compound	space group	method	volume per atom [Å³/atom]
TaMoS4	Cmm2	r2SCAN+rVV10	19
BaPt3Ge2	C2/m	r2SCAN	20
TiIrPtAl	I-4m2	r2SCAN	15
MgRhZn2	P4/mmm	r2SCAN	14
CsPuH2Cl8	P-1	r2SCAN+rVV10	26
CrPd2Pt	I-4m2	r2SCAN	15
HfZrTiPd4P4	Pm	r2SCAN	16
TiCoCuIn	F-43m	r2SCAN	15
Tl2GeAs2S6	P-3	r2SCAN+rVV10	24
Y4CoCu3	P4/mmm	r2SCAN	20
C9H8O	P21/c	r2SCAN+rVV10	9
La2OsRhAs2O2	P-4m2	r2SCAN	18
Bi2CoTiO6	R3	r2SCAN+U	13
V2Pd8Au	C2/m	r2SCAN	15
AuSbO4	Cc	r2SCAN	12
Cs2KDyCl6	Fm-3m	r2SCAN+rVV10	34
Sc4PSe2S	P2/m	r2SCAN	19
CaZn4Al2	I4/mmm	r2SCAN	17
Y5NbRu6	Immm	r2SCAN	19
LaMg2MnH8	P-3m1	r2SCAN	9
Ac2RhSi3	Fmmm	r2SCAN	23
TiCrIrGa	F-43m	r2SCAN	14
C11H19NO	P2_1	r2SCAN+rVV10	8
Li3TiV4O8	C2/m	r2SCAN+U	9